Calculated properties

Within PBE0, paraelectric ISSb (Pnma, orthorhombic) (remark: of the electrons alone, at long wavelengths) is found to have a refractive index of 2.70 and a birefringence of 0.987. Experimentally, ISSb (phase not stated) has a refractive index of 3.2 (middle principal value).
B3 AlAs (on the r2SCAN structure) was studied in r2SCAN with independent particles and r2SCAN's gap, at 589 nm, where its refractive index equals 3.20 and its birefringence equals 0.000. In experiments on it, the refractive index is 2.95 (at 850 nm).